First-principles data

- ordered Mg0.5Hg0.5S (R-3m): r2SCAN+D3(BJ) lowest optical phonon at the zone centre (negative if imaginary) 83.13 cm⁻¹, mean electronic relative permittivity 5.440, long-wavelength refractive index (mean over directions) 2.332, birefringence (extraordinary less ordinary index) 0.829
- InAlB2N4 (Pm): LDA hole mass (harmonic mean over directions) 0.713 m_e